DFT results

| Compound | Space group | Theory | Result |
|---|---|---|---|
| NiYGe2 | Cmcm | r²SCAN | cell volume per atom 18 A^3/atom |
| Heusler InPd2Y | - | r²SCAN | E_form -0.9 eV per atom |